DFT results

At the HSE06 level, a defect pair of a Be dopant on a Ga site and a B dopant on a Ga site in GaN (charge 0, spin 1/2, about Cs symmetry, nucleus: Ga with 4 N at 1.95 Å, 4.5 Å from the atom with the most spin, mean of 2 alike) (remark: the isotropic part lacks core polarization) shows a gallium-69 hyperfine parameter along the principal axis of weakest coupling of -3.76 MHz, an intermediate-magnitude principal value of the ⁶⁹Ga hyperfine tensor of -4.97 MHz and a largest-magnitude principal value of the ⁶⁹Ga hyperfine tensor of -5.25 MHz.

According to HSE06, an Ag dopant on a Ga site in monoclinic Ga2O3 (charge +1, spin 1/2, on the Ga site with 6 O at a mean 2.00 Å, about C1 symmetry, nucleus: Ga with 4 O at 1.83 to 1.85 Å, 1.85 Å from the atom with the most spin) (remark: the isotropic part lacks core polarization) has a gallium-69 hyperfine parameter along the principal axis of weakest coupling of -31.5 MHz, an intermediate-magnitude principal value of the ⁶⁹Ga hyperfine tensor of -39.1 MHz and a largest-magnitude principal value of the ⁶⁹Ga hyperfine tensor of -39.5 MHz.